| Crystal | System | Theory | Remark | Result |
|---|---|---|---|---|
| hydroxylated (-111) surface of monoclinic HfO₂ with 2.3 terminal OH/nm² and 2.3 bridging OH/nm² | band of the Hf-O stretch of OH bonded to Hf (one mode per cell) at the reacting site before the step O-H* + Si(nPr)Cl3 → O-Si(nPr)Cl2* + HCl, computational cell 1.3 nm² in area | rev-vdW-DF2 | - | mean length of the bonds involved in the stretch 2.050 Å |
| hydroxylated α-Al₂O₃(0001) with a bridging OH density of 15.3 nm⁻² | band of the O-H stretch of hydrogen-bonded OH bonded to two Al (one mode per cell) at the reacting site after the step O-H* + SiH3(NSi2H6) → O-SiH3* + disilazane, computational cell 1.4 nm² in area | rev-vdW-DF2 | such values missed their lab check in r2SCAN+rVV10; the product may have lower forms | band position (harmonic approximation) 3642 cm^-1 |